crystal	symmetry	system	method	remark	result
single Mg adatom at a triangular-microfacet step edge (B step) on the (111) face of Ag	-	-	r2SCAN+rVV10	-	d_NN(Ag) at the step foot 2.73 Å; Bader charge at the step's foot 1.23 e; absolute Hirshfeld spin moment at the foot of the step 0.00 μ_B
gallium(III) antimonide (GaSb)	F-43m	Sb primary knock-on atom (PKA), bonded to 4 Ga, 144-atom cell at 0 K, kicked along [0.17 -1 0.01], 48° from pointing at a bonded neighbour, on a line that passes 1.8 Å from the Ga atom 4.8 Å ahead, one trajectory after a recoil of 15.7 eV	r2SCAN molecular dynamics	-	PKA displacement at t = 862.52 fs 2.32 Å; PKA displacement at t = 1289.81 fs 2.28 Å
ScAl7N8	Cm	interstitial Ar, an ordered alloy	DFT-r2SCAN	-	QTAIM charge of the Ar atom with the defect in the +1 charge state -0.15 e; QTAIM charge of the Ar atom with the defect in the 0 charge state -0.22 e
bare, unpassivated (001) surface of the monoclinic polymorph of HfO2	-	surface Hf atom (bonded to 4 O, and to 2 F of the adsorbate; 0.9 Å below the adsorbate-free surface's top heavy atom) beside reacted NF3 (split into N (on O) and 3 × F (on Hf)), coverage 0.95 per nm²	HSE06 ΔSCF on r2SCAN+rVV10 geometries	its lab check passed, but had no case like this; the surface is metastable, as it has a lower form; other products may be lower; less sure for a transition metal in a compound	Hf 4f7/2 binding energy shift relative to the substrate peak 0.32 eV
beta-Ga2O3	C2/m	N on O's site next to interstitial Li, charge +1, spin 1/2, on the O site with 3 Ga at a mean 1.87 Å, about C1 symmetry, nucleus: N with 3 Ga at 1.89 to 1.95 Å, part of the defect and with the most spin	DFT-HSE06	-	¹⁴N principal hyperfine coupling constant (smallest in magnitude) -6.81 MHz; ¹⁴N principal hyperfine coupling constant (middle by magnitude) -6.92 MHz; ¹⁴N HFC tensor principal value of greatest magnitude 118 MHz; core-polarization contribution to the ¹⁴N isotropic hyperfine coupling constant -41.8 MHz
interstitial O in the subsurface of Si/Ti-terminated TiSi(210)	-	axes b < c < a, 1.0 O atoms/nm², most stable site 2.15 to 4.3 Å deep	rev-vdW-DF2	-	Δz of O from the topmost clean-surface atoms (positive outward) -4.05 Å; O–Ti NN distance 1.97 Å; O–Si NN distance 2.36 Å; Bader effective charge of O -1.30 e
β-trisilicon tetranitride	-	pair made of interstitial oxygen and interstitial oxygen (O_i–O_i), net spin 0 μB at charge 0 and 1 μB at charge -1, in a metastable form at charge 0	HISS	this method missed its lab check	ε(0/−) − E_v 2.07 eV; E_c − ε(0/−) 4.56 eV
bare C54-TiSi2(001)	-	Cl atom (bonded to Ti of the surface; one of 3 alike) of reacted InCl3 (split into In (on Si) and 3 × Cl (on Ti)), coverage 0.64 per nm²	r2SCAN ΔSCF on r2SCAN+rVV10 geometries	not checked against measurements; the thin slab distorts; the surface is metastable, as it has a lower form; other products may be lower	ΔBE(Cl 2p3/2) vs. Cl bonded to In in InCl3(g) (adsorbate-free surface work function Φ added) -3.83 eV; Cl 2p3/2 BE shift, initial-state part (adsorbate-free surface WF added, reference: Cl bonded to In in gas-phase InCl3) -1.31 eV; electronic relaxation part of the work-function-corrected chlorine 2p3/2 XPS shift vs. Cl attached to In in InCl3 vapour (Φ of the adsorbate-free surface added) -2.52 eV
adsorbate-free Ni(111) surface	-	ordered monolayer of the phosphonic acid C2H7O3P (R-PO(OH)2 → RPO3H* + ½ H2, R = ethyl), 4.81 molecules per nm², 1 per cell	optB88-vdW on rev-vdW-DF2 geometries	this kind of calculation missed its lab check; such changes were mostly too negative; noisy by about 0.05 eV	work function change upon coating -1.24 eV
aqueous conversion of [Fe(C6H6NO6)(H2O)2] (distorted octahedral, sextet, ligand bound by 1 amine N and 3 carboxyl O) to [Fe(C6H6NO6)(H2O)3] (capped octahedral, sextet, ligand bound by 1 amine N and 3 carboxyl O)	-	balanced by liquid water; ligand, in any protonation state: nitrilotriacetate	r2SCAN-D4/SMD//B3LYP-D4 with no outer waters	not checked against measurements	ΔG°(25 °C) 3.4 kJ/mol
single Al adatom at a triangular-microfacet step edge (B step) on the (111) face of Ir	-	-	transition-state theory on PBEsol with r2SCAN+rVV10's prefactor	the same calculation in r2SCAN+rVV10 missed its lab check on barriers; the prefactor is assumed, and may be tenfold off	frequency per pathway of exchange descent at the step edge at 25 °C 0.84 s⁻¹; frequency per pathway of exchange descent at the step edge at 100 °C 310 s⁻¹; frequency per pathway of exchange descent at the step edge at 250 °C 250000 s⁻¹; frequency per pathway of exchange descent at the step edge at 400 °C 1.1e+07 s⁻¹
reaction CoCp(CO)2* → Co(cyclo[CCHCHCHCH])(CO)2* + H* on Si-terminated CoSi2(111) precovered with 6.1 Co per nm²	-	1.49 nm² cell	harmonic transition-state theory on RPBE//rev-vdW-DF2	an adsorbed state may be short-lived; it may split as it lands; may be too fast, as any rise to the separated fragments isn't counted	log10 of the forward rate constant in s⁻¹ at 200 °C 7.2; log10 of the forward rate constant in s⁻¹ at 300 °C 8.2; log10 of the forward rate constant in s⁻¹ at 400 °C 8.8
aqueous conversion of [Ru(C5H7O2)(OH)3(H2O)] (octahedral, triplet, ligand bound by 2 carbonyl O) to [Ru(C5H7O2)(OH)3(H2O)] (octahedral, singlet, ligand bound by 2 carbonyl O)	-	ligand, in any protonation state: acetylacetonate	r2SCAN-D4/SMD//B3LYP-D4 with no outer waters	not checked against measurements	ΔG°(25 °C) 30.0 kJ/mol
polar o-ZrO2 with 6.25% of the cations replaced by La and 1.56% of the O sites left vacant as compensation	-	(111) film at -2% biaxial strain, one quasi-random Zr30La2O63 cell, uniform polarization reversal with oxygen crossing the cation planes, through Pbcm	DFT-r2SCAN	the same calculation in r2SCAN+rVV10 missed its lab check; real films switch at far lower fields	homogeneous-switching coercive field from the path's steepest slope, forward 13.6 MV/cm; E_c (intrinsic, max. path slope, backward) 13.5 MV/cm
a-Ga-Zn-O (cation ratio Ga:Zn = 1:2)	-	O atom (bonded to 1 Ga and 2 Zn; to 1 Ga and 3 Zn without the defect; 1.98 Å from the defect) at interstitial H (charge -1; as a hydroxyl; nearest metals Zn at 2.5 Å, Ga at 2.5 Å, Zn at 2.6 Å, Zn at 2.7 Å and Zn at 3.0 Å)	DFT-r2SCAN	such values missed their lab check; a learned potential made the glass; metals trap two of the electrons, and in HSE06 such forms are almost never as stable as charge +1; includes a lasting rearrangement of the glass	C_Q (e²qQ/h) of ¹⁷O 4.55 MHz; quadrupolar asymmetry parameter η_Q 0.26
H⁺ dissociation from aqueous [Zn(C10H13N2O8)]⁻ to form [Zn(C10H12N2O8)]²⁻	-	ligand, in any protonation state: ethylenediaminetetraacetate	PBE0-D3(BJ)/SMD//B3LYP-D4 with no outer waters and a literature proton hydration energy	the same calculation in ωB97M-V/SMD missed its lab check; the method's mean absolute error on like measurements is 4.1 log units	ionisation constant pKa at 25 °C 4.1
S-doped GaP (F-43m, 6.25% of P sites substituted, 1.5×10²¹ cm⁻³)	-	periodic array of neutral dopants, at the undoped r2SCAN lattice, no spin-orbit coupling	LAK on r2SCAN geometries	the same calculation in HSE06 missed its lab check	calculated band gap change of the undoped host at the same electron concentration in a jellium background -0.001 eV
additional N atom in a-Ru37Ta37N26	-	in one cell, at the most stable site, with nearby atoms Ta 1.97, Ta 2.02, Ta 2.04, Ru 2.24, Ru 2.27 Å away	DFT-r2SCAN	a learned potential made the glass	ω_min of the three N vibrational modes in the frozen-host approximation 334 1/cm; vibrational wavenumber of N in the frozen host (intermediate of three modes) 594 1/cm; vibrational frequency ν_max of N (highest of 3 modes, fixed host) 750 1/cm
pristine wurtzite ZnO(10-10)	-	surface Zn atom (bonded to 3 O, and to Cl of the adsorbate; 0.2 Å below the adsorbate-free surface's top heavy atom; one of 2 alike) beside reacted BCl3 (split into BCl2 (on O and Zn) and Cl (on Zn)), coverage 0.75 per nm²	r2SCAN on r2SCAN+rVV10 geometries	other products may be lower	Bader atomic charge q(Zn) in the electronic ground state 1.24 e; QTAIM charge of Zn in the presence of the core hole, including the hole's charge 1.82 e; peak-to-peak variation of the initial-state zinc 2p3/2 shift among like atoms 0.31 eV
amorphous SiO2 with 4.1 OH/nm²	-	band of the Si-O stretch of OH bonded to Si (mixed with the motion of the slab's own bonds; Si-O stretch of O bonded to Mo and Si; the higher in wavenumber of 2 such; 4 modes per cell) at the reacting site after the step O-H* + O-MoOCl3* → (O)2MoOCl2* + HCl (earlier: MoOCl4 binds at O-H and loses Cl as HCl), 1.5 nm² cell	r2SCAN+rVV10	such values missed their lab check in r2SCAN+rVV10; one small patch, and a learned potential made the glass; the product may have lower forms	lowest harmonic normal-mode frequency within the band 961 1/cm; max. harmonic freq. in the band 1019 1/cm; harmonic vibrational frequency for an electric field normal to the surface 1009 1/cm; band position (harmonic, electric vector parallel to the surface) 998 1/cm
interstitial Sb in amorphous Si3N4	-	charge 0, mean over cells' lowest sites	r2SCAN+rVV10 on r2SCAN geometries	not checked against measurements; a learned potential made the glass; charge or spin leaves the guest in some cells; the guest binds to a flaw of the glass in some cells	dissolution energy with respect to a free Sb atom 0.18 eV
atomic N adsorbed on Mo(110) precovered with 2.3 (EtCp) per nm²	-	1.75 nm² cell	r2SCAN+rVV10//rev-vdW-DF2	the same calculation in rev-vdW-DF2 missed its lab check on clean surfaces	E_f (vs. NH3(g), H2(g)) -0.94 eV
F ingress at the Si-terminated (011) face of PtSi	-	axes b < a < c, the most weakly bound atom of an adsorbed layer of 5.1 F atoms/nm² (4 per cell), with the others left on the surface, from its most stable site on the surface to that up to 2.37 Å deep	rev-vdW-DF2 + harmonic transition-state theory	not checked against measurements; the saddle leads to a state with a displaced host atom	log₁₀ rate constant (s⁻¹) at 200 °C -39.7; log₁₀ rate constant (s⁻¹) at 300 °C -30.7; log₁₀ rate constant (s⁻¹) at 400 °C -24.4
a shorted capacitor of polar (Pca21) ZrO2 (001) between Ru(0001) electrodes	-	8 cation planes thick, hcp Ru strained to fit the film, abrupt single-domain model, polarization counted from cubic fluorite, polarized from bottom to top, with one O moved from the film's outermost layer into the electrode at the bottom interface, one per 80 Å², neutral cell	r2SCAN+rVV10	not checked against measurements; the electrode is strained by up to 5.5%	distance from the vacancy to the nearest Zr atom after relaxation 2.17 Å; distance from the vacancy to the nearest Ru atom after relaxation 1.94 Å; distance from the vacancy to the nearest O atom after relaxation 2.10 Å; post-relaxation distance between the moved O and the closest Ru 1.99 Å; distance from the moved O to the nearest O (after relaxation) 2.35 Å
a-In-Zn-O (cation ratio In:Zn = 1:2)	-	Zn atom (bonded to 4 O; 1.72 Å from the defect) at an O vacancy (charge +2; the missing O was bonded to 2 In and 2 Zn; nearest metals Zn at 1.7 Å, In at 2.2 Å, In at 2.3 Å, Zn at 2.9 Å and Zn at 3.2 Å)	HSE06 on r2SCAN geometries	such values missed their lab check; a learned potential made the glass	electric quadrupole interaction constant C_Q(⁶⁷Zn) -14.1 MHz
polar Pca2₁ phase of HfO2 with 6.25 cat.% Y and H on 3.12% of anion sites	-	stress-free, one quasi-random Hf30Y2O62H2 cell, uniform polarization reversal through the tetragonal structure	DFT-PBEsol	not checked against measurements	activation barrier for ferroelectric switching 72.7 meV per formula unit; end-point energy difference of the switching path (final minus initial) at fixed dopant arrangement 17.8 meV per formula unit; c-axis spontaneous polarization, half the polarization change on switching 50.3 μC/cm2
*(CH3)3CNH2 → *CH3C(CH2)(CH3)NH2 + *H on CH2CHCH2*-precovered Ru(0001), 2.9 CH2CHCH2* nm⁻²	-	1.02 nm² cell	harmonic transition-state theory on RPBE//rev-vdW-DF2	any barrier to entering the layer is left out; may be too fast, as any rise to the separated fragments isn't counted	log₁₀ of the reaction probability per gas-surface collision at 300 °C, without blocking by the layer -19.2
amorphous oxide with a metal composition of In:Ga:Zn = 10:1:1	-	Ga atom (bonded to 4 O at 1.84 to 1.89 Å), defect-free, quenched sample 5	HSE06 on r2SCAN geometries	such values missed their lab check; a learned potential made the glass	nuclear quadrupole coupling constant C_Q of ⁷¹Ga -16.6 MHz
7-cation-layer free-standing (0001) slab of hexagonal wurtzite GaN (P63mc)	-	2×2 cell, with 3 × (OH⁻ added on the positive face and H⁺ added on the negative face), doped with 1 Y for Ga per 35 Å² cell, dopants in the middle layers	one-shot HSE06 on r2SCAN+rVV10 orbitals and geometries	not checked against measurements	solution energy (taking up rock-salt YN and giving off wurtzite GaN) 2.006 eV per Y
a shorted capacitor of tetragonal (P4mm) PbZr0.5Ti0.5O3 (001) between Pt(001) electrodes	-	16 cation planes thick, ending in (Zr,Ti)O2 below and PbO above, ordered alloy, fcc Pt strained to fit the film, abrupt single-domain model, polarized away from the top interface	PBEsol on r2SCAN+rVV10 geometries	not checked against measurements	out-of-plane electric field in the film (negative when opposite to the polarization) -3.2 MV/cm
interstitial H in amorphous In-Ti oxide (In:Ti = 5:1)	-	mean over sites	DD-PBE0 + transition-state theory with r2SCAN prefactors	a learned potential made the glass; not checked against measurements; in r2SCAN it would probably ionise first at some sites	common logarithm of the jump frequency in s⁻¹ for the lowest-barrier H migration step among metal cations, charge state -1, at 100 °C 3.8; common logarithm of the jump frequency in s⁻¹ for the lowest-barrier H migration step among metal cations, charge state -1, at 250 °C 6.4; common logarithm of the jump frequency in s⁻¹ for the lowest-barrier H migration step among metal cations, charge state -1, at 400 °C 7.9
Si_Sn point defect in unsupported puckered 2D SnSe	-	-	dielectric-dependent range-separated hybrid r2SCAN	one charge is never the lowest in HSE06 (negative U); such values missed their lab check	ε(+/0) − E_v 0.46 eV; E_c − ε(+/0) 1.73 eV; ε(+1/0) vs. vacuum -4.62 eV